Computed values

[DD-PBE0] H interstitial in amorphous In-Si-Zn-O (In:Si:Zn = 3:1:2) (remark: a learned potential made the glass; not checked against measurements; in r2SCAN it would probably ionise first at some sites): standard deviation among sites of the lowest barrier to a single H jump between cations, q = -1 = 0.47 eV
[DFT-HSE06] oxygen vacancy in amorphous In–Zn–O (In:Zn = 2:1) (remark: a learned potential made the glass; not checked against measurements): standard deviation over sites of the lowest single-hop vacancy migration barrier, charge +2 = 0.23 eV
[DFT-r2SCAN] an O vacancy in amorphous In-Sn oxide (In:Sn = 1:1) (remark: a learned potential made the glass; not checked against measurements): standard deviation over sites of the lowest single-hop vacancy migration barrier, charge +2 = 0.21 eV
[DFT-r2SCAN] interstitial O in amorphous In-Ga-O with an In/Ga atomic ratio of 1/1 (remark: a learned potential made the glass; not checked against measurements; it may sooner change its charge at most sites; a lower hop is often missed): standard deviation over sites of the lowest single-hop barrier (charge 0, the O-O bond passes to another pair of O) = 0.23 eV
[DFT-r2SCAN] O_i in a-InGaZnO4 (quench rate 3 K/ps) (remark: a learned potential made the glass; not checked against measurements; it may sooner change its charge at most sites; a lower hop is often missed): standard deviation over sites of the lowest single-hop barrier (charge 0, the O-O bond passes to another pair of O) = 0.25 eV